| Compound | Space group | System | Theory | Density of states within about 0.4 eV of the Fermi level [states/eV per atom] |
|---|---|---|---|---|
| La2Pt4GeSi3 | P-4m2 | neutral La_Pt (site 1 of 3), 30 atoms/cell | PBEsol | 0.453 |